First-principles data

compound; space group; system; method; remark; result
Bi on Ga's site in free-standing monolayer GaSe; -; -; HSE06; "a charge is only barely stable; such values missed their lab check"; "trap level Et − Ev (2+/1+) 0.05 eV; trap depth Ec − Et (2+/1+) 2.80 eV; (+2/+1) charge transition level relative to the vacuum level -6.26 eV"
(111) surface of iridium with 25% of its fcc hollows occupied by oxygen in a 2×2 superstructure; -; "F atom (in a molecule with no bond to the surface; bonded to Cl; F-Cl 1.66 Å) of intact adsorbed ClF3, 0.98 nm⁻² coverage"; r²SCAN on r²SCAN+rVV10 geometries; "partly dissociated, with a bond stretched by over 18%; at best metastable, as a reacted form is lower; a charge-transfer final state, so the main line may lie higher"; "final-state Bader charge of F, including the core-hole charge 0.05 e; Bader electrons gained by the adsorbate upon core-hole creation (overestimates the charge transfer) 0.90"
wurtzite ZnO; P63mc; As on O's site, charge 0, spin 1/2, about Cs symmetry, nucleus: As with 4 Zn at 2.33 to 2.35 Å, part of the defect and with the most spin; HSE06; "the isotropic part lacks core polarization; in a test radical the isotropic part was over 25% off the all-electron value"; "principal HFCC A(⁷⁵As), smallest in magnitude -279 MHz; ⁷⁵As hyperfine principal component A2 (ordered by magnitude) -279 MHz; ⁷⁵As principal hyperfine coupling constant of largest magnitude 348 MHz"
dimerized Si(100)-(2×1) slab bearing one OH per dimer along one side of the row and one H per dimer along the other; -; (dimethylamino)trimethylsilane adsorbed, 1.18 nm² of surface per supercell; transition-state theory on ωB97M-V//r²SCAN+rVV10; not checked against measurements; "Arrhenius desorption activation energy of the intact molecule at 250 °C 0.70 eV; log10 of the rate coefficient for molecular desorption in s⁻¹ at 150 °C 9.6; log10 of the rate coefficient for molecular desorption in s⁻¹ at 250 °C 11.2; log10 of the rate coefficient for molecular desorption in s⁻¹ at 350 °C 12.3; log10 of the rate coefficient for molecular desorption in s⁻¹ at 450 °C 13.0"
the gas-phase ion-pair formation e⁻ + nBuSH → CH2CH2SH⁻ (as loosely held pieces) + C2H5⁺ + e⁻; -; parent molecule: 1-butanethiol; B2GP-PLYP-D3(BJ)//ωB97X-D3(BJ); not checked against measurements; 0 K thermochemical limit for the reaction 9.68 eV
*Al(C₂H₅)₃Cl → *Al(C₂H₅)₃ + *Cl on theta-CuAl₂(001) (Al-terminated); -; -; harmonic transition-state theory on rev-vdW-DF2; "this method missed its lab check on barriers; the saddle is mainly another motion than the bond's breaking"; "log10 kf(200 °C) in s⁻¹ 8.0; log10 kf(300 °C) in s⁻¹ 8.8; log10 kf(400 °C) in s⁻¹ 9.3; lg(k_rev/s⁻¹) at 300 °C, site-normalised, unit coverages 8.1"
O at the (10-12)[1-210] symmetric tilt grain boundary in hcp Ru; -; one solute atom per 0.69 nm²; RPBE; only its sign in r2SCAN was checked against measurements; ΔW_sep per solute atom (Rice-Wang), as-cleaved solute site, negative for embrittlement -3.36 eV
Sc-terminated ScSi(010) with one Si atom 0.4 Å below the surface replaced by Ti; -; axes c < a < b; RPBE on rescaled rev-vdW-DF2 geometries; "the same calculation in rev-vdW-DF2 missed its lab check on pure metals; magnetic, but relaxed without spin"; substitutional energy of Ti at the Si site (μ_Ti and μ_Si from the pure solids) 2.74 eV
a-In–Ga–Zn–O with cation ratio In:Ga:Zn = 1:4:1; -; "O atom (bonded to 3 Ga; 3.44 Å from the defect) at an O vacancy holding one H (charge -1; as H on metal; the missing O was bonded to 3 Ga; nearest metals Ga at 1.8 Å, Ga at 2.2 Å, Ga at 2.4 Å, Ga at 2.8 Å and Zn at 3.2 Å)"; r2SCAN; "such values missed their lab check; a learned potential made the glass; it may ionize in a larger cell; metals trap two of the electrons, and in HSE06 such forms are almost never as stable as charge +1"; "C_Q (e²qQ/h) of ¹⁷O 4.72 MHz; electric-field-gradient (EFG) asymmetry η 0.38"
first intermediate in the aqueous cleavage of the Si-Si bond of SiH(GeH3)(SiH3)-SiH3 (a cluster model of SiGe) by F⁻; -; "3 further explicit waters, etchant at 1 mol/L, associative path; at this point: adduct"; ωB97M-V/SMD//B3LYP-D4; -; "Wiberg bond order (WBO) of the silicon–silicon bond to the leaving group 0.98; central Si atomic charge (IAO) 0.38 e; net atomic charge of the leaving Si from IAO population analysis 0.36 e; Wiberg bond index of the newly formed Si–F bond 0.27"
(CH₃)₃CNH_ads → (CH₃)₃CN_ads + H_ads on silicon-terminated TaSi₂(101̄2); -; -; rev-vdW-DF2; -; "stretched N-H bond length in the TS geometry (bond breaking) 1.58 Å; magnitude of the TS imaginary frequency with the slab atoms held fixed 1356 cm^-1; q_ads(TS), net Bader charge -1.21 e; E_ZPE(TS) − E_ZPE(IS) -0.23 eV"
Cl occupying the oxygen site in amorphous 2:1:1 In-Ga-Zn oxide; -; 4-fold O site, pre-defect distances 1.99/2.02 Å to Zn and 2.15/2.17 Å to In; r2SCAN; "a learned potential made the glass; not checked against measurements; one site in one model; in a larger cell the conduction band may take its electrons; includes a lasting rearrangement of the glass"; trap depth Ec − Et (1+/1-) -0.56 eV
near-interface C dangling bond with three Si back-bonds at Al₂O₃/4H-SiC(0001); -; 0.9 Å into the 4H-SiC from interface 2, the C face, (000-1), of 4H-SiC against Al2O3, total charge +1, reaction: among the atoms of C-H + H in a bond of the channel, a step that breaks C-Si, C-H and Al-H and forms C-H and C-Al; HSE06; "one path at one site in one model; the reactants have a lower arrangement; the products have a lower arrangement; this method missed its lab check"; ΔE_rxn 1.05 eV
V_O in amorphous In-Ga-Zn-O (In:Ga:Zn = 1:1:2 at. ratio); -; 162-atom model no. 7; r²SCAN + transition-state theory; "a learned potential made the glass; not checked against measurements; corrected for the glass's own relaxation"; "log10 D (cm²/s) at 100 °C, q = +2 -20.5; log10 D (cm²/s) at 200 °C, q = +2 -16.6; log10 D (cm²/s) at 300 °C, q = +2 -14.1; log10 D (cm²/s) at 400 °C, q = +2 -12.4"
a-In–Ga–Zn–O with cation ratio In:Ga:Zn = 2:1:2; -; "In atom (bonded to 5 O; 3.14 Å from the defect) at an O vacancy (charge +2; the missing O was bonded to 1 In and 3 Zn; nearest metals Zn at 1.8 Å, Zn at 2.7 Å, In at 3.1 Å, Zn at 3.5 Å and Ga at 3.6 Å)"; r2SCAN; "such values missed their lab check, which had only other elements; a learned potential made the glass; includes a lasting rearrangement of the glass"; "¹¹⁵In nuclear quadrupole coupling constant (C_Q) -372 MHz; electric-field-gradient (EFG) asymmetry η 0.67"
amorphous SiO₂ with 4.1×10¹⁴ OH/cm²; -; reaction O-H* + InMe3 → O-InMe2* + CH4 (InMe3 = trimethylindium), 1.45 nm² of surface per supercell; HSE06-D3(BJ)//r²SCAN+rVV10; "not checked against measurements; one patch of a glass that a learned potential made; the slab has a lower form"; "ΔE_rxn (separated reactants → adsorbed products) -2.01 eV; ΔE, separated reactants → separated products -1.85 eV; desorption energy of the gaseous by-product 0.16 eV"
amorphous Ga2O3; -; "Ga atom (bonded to 5 O; 3.44 Å from the defect) at an O vacancy holding two H (charge 0; as two H on metals; the missing O was bonded to 3 Ga; nearest metals Ga at 1.8 Å, Ga at 1.8 Å, Ga at 2.5 Å, Ga at 3.1 Å and Ga at 3.5 Å)"; r2SCAN; "not checked against measurements; a learned potential made the glass; with the core hole its sign may differ"; "initial-state ΔBE(Ga 1s) vs. the Ga mean in the defect-free film -0.17 eV; initial-state contribution to the Ga 1s binding energy shift, referenced to the same atom with no defect present 0.07 eV"
TiN(111) slab capped by a complete O plane in place of the next N plane, with one O–H bond per three capping O atoms; -; "surface Ti atom (bonded to 3 O, and to O of the adsorbate; 0.6 Å above the adsorbate-free surface's top heavy atom) beside reacted O3 (split into O (on Ti) and O2 (on Ti)), 1.08 nm⁻² coverage"; PBEsol ΔSCF on r²SCAN+rVV10 geometries; "its lab check passed, but had no case like this; an idealized termination; other products may be lower"; ΔBE(Ti 2p3/2) vs. the substrate peak 1.21 eV
Zr₃Cu₄Si₆; I4/mmm; structure optimized with r2SCAN; r²SCAN+SOC + Boltzmann transport with a constant mean free path; "the same calculation in r2SCAN missed its lab check; so anisotropic that a polycrystal's value can lie far from the mean"; "weak-field ordinary Hall coefficient at 295 K with the magnetic field along the a axis 3.99 ×10⁻¹⁰ m³/C; ordinary part of the weak-field Hall coefficient at 295 K for H//c (RH < 0 if electron-like) 1.63 ×10⁻¹⁰ m³/C; direction-averaged initial slope dρ_H/dB of the ordinary Hall resistivity at 295 K (negative if electron-like) 3.20 ×10⁻¹⁰ m³/C"
AlH₃Cl* dissociation to AlH₂Cl* + H* at the (111) surface of copper; -; -; r²SCAN+rVV10//rev-vdW-DF2; the same calculation in rev-vdW-DF2 missed its lab check; activation energy (Ea) relative to the adsorbed reactant state 0.07 eV
unsupported 6-cation-layer Hf₀.₅Zr₀.₅O₂ (100) slab cleaved from the centrosymmetric orthorhombic Pbcn phase; -; Miller indices referred to a 4.9 × 5.7 × 5.2 Å cell, alternating Hf and Zr planes, under -1.5% biaxial strain, clean surfaces; one-shot HSE06 on r²SCAN+rVV10 orbitals and geometries; "this method missed its lab check; it may have no barrier to the lower form; only metastable; the k-mesh can miss a band edge"; "bulk-referenced ionization potential on the side with the higher vacuum level 9.10 eV; bulk-referenced ionization potential on the side with the lower vacuum level 8.66 eV"
NaAlSi; P4/nmm; structure optimized with r2SCAN; r2SCAN; -; "areal ballistic conductance for transport normal to the (001) plane 0.0195 ×10¹⁵ S/m²; areal ballistic conductance for transport normal to the (100) plane 0.105 ×10¹⁵ S/m²; areal ballistic conductance for transport normal to the (110) plane 0.117 ×10¹⁵ S/m²; areal ballistic conductance for transport normal to the (101) plane 0.0937 ×10¹⁵ S/m²; areal ballistic conductance for transport normal to the (111) plane 0.109 ×10¹⁵ S/m²"
gaseous InH2(OMe); -; name: dihydrido(methoxo)indium; r²SCAN-D4//ωB97X-D3(BJ); not checked against measurements; "vertical ionization potential 9.44 eV; ionization energy (adiabatic) 8.59 eV; vertical electron affinity (VEA) 0.25 eV; adiabatic EA 0.81 eV; E(neutral) − E(anion) at the anion's equilibrium geometry 1.57 eV"
gas-phase reaction TiCl2(NMe2)2 → TiCl(NMe2)2 + Cl; -; -; CCSD(T)//PBE0-D3(BJ); -; bond dissociation enthalpy at 298 K 448.7 kJ mol⁻¹
aqueous cleavage of the Si-Cl bond of Si(SiH3)3-Cl (a cluster model of silicon after a halogen's etch) by water (helped by F⁻); -; extra explicit H2O: 3, etchant: 1 mol/L, pathway: direct, no adduct; r²SCAN-D4/SMD//B3LYP-D4; "this method missed its lab check; rough, as its top isn't a saddle"; "ΔG‡(25 °C, largest rise from reactants or any earlier minimum, incl. off-path) 56.8 kJ mol⁻¹; base-10 logarithm of the per-bond Eyring rate in s⁻¹ at 25 °C and an etchant concentration of 1 mol L⁻¹ 2.9"
B diffusion along the bcc W Σ3[11̄0](111) STGB; -; -; r2SCAN; this method missed its lab check; "Arrhenius activation energy for diffusion along [11̄0], including any point-defect formation term 2.44 eV; Arrhenius activation energy for diffusion along [112̄], including any point-defect formation term 2.44 eV; minimum activation energy over directions, referenced to bulk diffusion 0.74 eV; Ea,gb(min) − Ea,bulk + ΔE_seg -2.83 eV"
vacant O site in amorphous In–Zn oxide (In:Zn = 1:3); -; N = 153 atoms, sample 6, EF − E_CBM = 0, with respect to ½O₂; DD-PBE0; "a learned potential made the glass; not checked against measurements"; "lowest defect formation energy over all sites, charge state +2 2.11 eV; lowest defect formation energy over all sites, charge state 0 2.60 eV"
dissociative electron ionisation of an isolated CBr₃I molecule giving neutral CBr₃, I⁺ and 2 outgoing electrons; -; -; B2GP-PLYP-D3(BJ)//ωB97X-D3(BJ); this method's mean absolute error is over its lab check's limit; 0 K thermochemical limit for the reaction 11.95 eV
La–Ge co-doped polar o-phase ZrO₂ (Pca2_1) with La on 6.25% and Ge on 3.12% of cation sites, compensated by vacancies on 1.56% of O sites; -; zero pressure, one Zr₂₉La₂GeO₆₃ SQS; r²SCAN+rVV10; -; "volume per cation site 34.60 Å3; ⟨δ_polar⟩ of the anions from fluorite sites 0.232 Å"
an O vacancy in amorphous In-Ga-Zn oxide (In:Ga:Zn = 3:2:1); -; 174-atom sample no. 1; DD-PBE0; "a learned potential made the glass; not checked against measurements; the highest saddle's energy is only estimated"; migration energy for long-range transport measured from the global-minimum site, charge state +2 1.56 eV
single gas-phase pair of neutral Li and Nb atoms; -; lowest-energy state found, with respect to the isolated atoms; scalar-relativistic ωB97M-V; not checked against measurements; "interaction energy ΔE_int at 1.4 Å 4.938 eV; interaction energy ΔE_int at 1.5 Å 3.527 eV; interaction energy ΔE_int at 1.6 Å 2.670 eV; interaction energy ΔE_int at 1.8 Å 0.896 eV; interaction energy ΔE_int at 2 Å -0.206 eV; interaction energy ΔE_int at 2.2 Å -0.831 eV"
gas-phase dissociative electron attachment e⁻ + Si(GeH3)(OMe)3 → Si(GeH3)(OMe)2⁻ + OCH3; -; -; B2GP-PLYP-D3(BJ)//ωB97X-D3(BJ); not checked against measurements; 0 K thermochemical limit for the reaction 3.50 eV